First-principles data

At the optB86b-vdW level, FeCoO2 (space group P3m1) shows a magnetic moment of 1.68 μB/atom.

According to r²SCAN, K2Fe3SnF12 (space group C2/m) has a magnetic moment of 0.22 μB/atom.

According to PBE, MnGa₄ (space group Im3̄m) (+2.4% biaxial strain in the (001) plane) has a magnetic moment of 0.00 μB/atom.

According to PBE, MnFeNi₆ (space group Fm3̄m) has a magnetic moment of 1.23 μB/atom.

At the AM05 level, RuCoCuAl₃ (space group Amm2) shows a magnetic moment of 0.05 μB/atom.

At the PBEsol level, YGdO₃ (space group P3m1) (+2% uniaxial strain along [1-100]) shows a magnetic moment of 1.40 μB/atom.

At the r²SCAN level, YRu₃GaBi (space group P6̄m2) (remark: doubtful) shows a magnetic moment of 0.27 μB/atom.

At the SCAN level, TiMoCo₄ (space group F4̄3m) shows a magnetic moment of 1.10 μB/atom.

At the PBE level, Cu₂SiO₄ (space group I4₁/amd) (+2.4% biaxial strain in the (001) plane, other dimensions held) shows a magnetic moment of 0.27 μB/atom.

According to PBEsol, Mn₃Cu₃ZnAl₅ (space group P4mm) has a magnetic moment of 0.53 μB/atom.

At the TPSS level, InCrO₃ (space group Pna2₁) (spins ferromagnetic) shows a magnetic moment of 0.60 μB/atom.

At the LDA level, MnCo₄Ni₃ (space group P4̄m2) (-1% uniaxial strain along [001]) shows a magnetic moment of 1.33 μB/atom.

When unstrained CoPd (Fm-3m) is measured, the saturation moment per atom is 1.16 μB (extrapolated to 0 K and infinite field, magnetic induction). At the PBE level, CoPd (space group P3m1) (+1% biaxial strain in the (11-20) plane) shows a magnetic moment of 1.06 μB/atom.

According to LDA, TiWCN (space group P3m1) (-1% uniaxial strain along [0001]) has a magnetic moment of 0.00 μB/atom.

When Co0.5Ni0.5 (alloy, Fm-3m) is measured, the saturation moment per atom is 1.14 μB. At the r²SCAN level, L10 CoNi (space group P4/mmm) shows a magnetic moment of 1.27 μB/atom.

According to PBEsol, NiWO4 (space group P2/c) (+1% uniaxial strain along [100]) (remark: not the ground state) has a magnetic moment of 0.33 μB/atom.

At the optB86b-vdW level, Mn₂As (space group P6̄2m) shows a magnetic moment of 1.67 μB/atom.

At the PBE+rVV10L level, FeMn₃Zn₄ (space group P4/mmm) (+3% biaxial strain in the (001) plane, other dimensions held) shows a magnetic moment of 1.39 μB/atom.

According to revPBE, Co4AgCu3 (space group I4/mmm) has a magnetic moment of 0.87 μB/atom.

According to PBEsol, FePt₂Ni (space group P4/mmm) (at 3 GPa) has a magnetic moment of 1.18 μB/atom.

According to rSCAN, rutile VO2 (space group P42/mnm) (spins ferromagnetic) has a magnetic moment of 0.33 μB/atom.

According to LDA, VW₂MoS₈ (space group P6̄m2) has a magnetic moment of 0.00 μB/atom.

At the optB86b-vdW level, CdMn₃Te₄ (space group P3̄m1) (at 3 GPa) shows a magnetic moment of 0.59 μB/atom.

According to PBEsol, KCrBr₃ (space group Pm3̄m) has a magnetic moment of 0.80 μB/atom.

At the r²SCAN level, Mn₂CoB₂O₆ (space group Pnnm) shows a magnetic moment of 0.00 μB/atom.

According to r²SCAN, a sheet of Ge2MoCrTe6 (+2% biaxial strain in its plane) has a magnetic moment of 0.60 μB/atom.

At the PBE level, MoWSb₂ (space group P3̄m1) shows a magnetic moment of 0.00 μB/atom.

According to HSE06, CrTi₃ZrN₅ (space group I4mm) (-2.4% biaxial strain in the (001) plane) has a magnetic moment of 0.17 μB/atom.

According to PBE+U, SrVF₆ (space group Cmme) has a magnetic moment of 0.12 μB/atom.

At the LDA level, ZrV₃N₄ (space group Pm3̄m) (on the lattice of Hf3ZrN4) shows a magnetic moment of 0.23 μB/atom.

According to PBEsol, Dy₂IrNi (space group Fm3̄m) has a magnetic moment of 2.41 μB/atom.

At the PBE level, a 2D sheet of MoZrTaSe₆ shows a magnetic moment of 0.10 μB/atom.